Calculated properties

the BaSnO3(110)/TiO2(110) [P42/mnm] heterojunction, fit 2 was studied in r2SCAN+rVV10 with HSE06 band edges, where its Ev(film) - Ev(substrate) equals -1.09 eV and its Ec(film) - Ec(substrate) equals -1.88 eV.
the MgNb2O6(100)/AlGaN2(100) [wurtzite (11-20)] heterojunction was studied in r2SCAN+rVV10 with HSE06 band edges, where its Ev(film) - Ev(substrate) equals -3.02 eV and its Ec(film) - Ec(substrate) equals -2.23 eV.
K(110) on BaO-ended BaTiO3(001) (cubic perovskite structure) was studied in r2SCAN+rVV10 (remark: this method failed a lab check: a work of adhesion's change between two substrates), where its reversible work per unit area to separate the interface into two free surfaces equals 0.230 J/m², its effective work of adhesion min(W_sep, 2γ_metal) equals 0.227 J/m² and its equilibrium wetting angle θeq equals 44.7 deg.
the RuSb2(110)/MoSe2(0001) heterojunction, fit 2 was studied in r2SCAN+rVV10 with HSE06 band edges, where its Ev(film) - Ev(substrate) equals 0.377 eV and its Ec(film) - Ec(substrate) equals -0.503 eV.
Within r2SCAN+rVV10, an AlInAs2(100) [zincblende (110)]/InN(11-20) junction is found to have a work per unit area to separate the interface into two free surfaces of 1.64 J/m², a minimum atom–atom distance between film and substrate of 1.83 Å and an interfacial dipole of 0.820 eV.
β-Ga2O3/β-Al0.75In0.25GaO3 on β-Ga2O3(001) was studied in a dielectric-dependent hybrid + spin-orbit coupling, where its Ec(second layer) - Ec(first layer) equals 0.443 eV, its computed energy gap of the first layer equals 5.04 eV and its computed energy gap of the second layer equals 5.50 eV.
the SrF2(110)/Sr2Ta2O7(010) heterojunction was studied in r2SCAN+rVV10 with HSE06 band edges, where its Ev(film) - Ev(substrate) equals -2.62 eV and its Ec(film) - Ec(substrate) equals 2.09 eV.
SrTiSi2O7 (Cmcm) was studied in r2SCAN, where its magnetization M equals 0.0 μB/atom.
Within r2SCAN+rVV10 with HSE06 band edges, the ZnGeP2(100)/Sr2TiO4(001) heterojunction is found to have an Ev(film) - Ev(substrate) of 2.51 eV and an Ec(film) - Ec(substrate) of 0.842 eV.
Within r2SCAN+rVV10, a CuInO2(11-20)/GaAs(110) junction is found to have a work per unit area to separate the interface into two free surfaces of 1.29 J/m², a minimum atom–atom distance between film and substrate of 1.94 Å and an interfacial dipole of -0.663 eV.
Within r2SCAN+rVV10 with HSE06 band edges, the Rb2Se(111)/Si(110) heterojunction, fit 3 is found to have an Ev(film) - Ev(substrate) of 0.154 eV and an Ec(film) - Ec(substrate) of 1.67 eV.
Within r2SCAN, Ba3Be on amorphous ZrO2 (remark: a learned potential made the glass) is found to have a vacuum work function of the electrode cleaved from the insulator of 2.38 eV.
the SrO(100)/PbS(100) heterojunction was studied in r2SCAN+rVV10 with HSE06 band edges, where its Ev(film) - Ev(substrate) equals -2.08 eV and its Ec(film) - Ec(substrate) equals 2.25 eV.
P-3m1 CaMg2As2(0001) on I-42d AgGaTe2(101) was studied in r2SCAN+rVV10, where its work per unit area to separate the interface into two free surfaces equals 0.644 J/m², its minimum atom–atom distance between film and substrate equals 2.55 Å and its interfacial dipole equals -1.03 eV.
Within r2SCAN+rVV10, Pm-3m TaIr3(110) on Ia-3 Dy2O3(110) (remark: this method failed a lab check: work of separation) is found to have a work per unit area to separate the interface into two free surfaces of 2.74 J/m².
monoclinic La4CoSn (C2/m, #12) was studied in r2SCAN, where its ε_misfit on GaN(0001) (best simple lattice match) equals 10.8 %.